Task: estimate the DFT-r2SCAN result for B11 TiAu in P4/nmm.
Answer: density of electronic states g(E) within roughly 0.2 eV on either side of the Fermi level 0.503 states/eV per atom and mean magnitude of the group velocity on the Fermi surface 4.439 10⁵ m/s

Q: What does DFT-HSE06 give for a (110)-oriented FeCo2 surface in C2/m, monoclinic (10.2 Å film)?
A: The density of electronic states g(E) within roughly 0.2 eV on either side of the Fermi level is 0.311 states/eV per atom and the largest local spin magnetic moment μ_spin is 3.355 Bohr magnetons.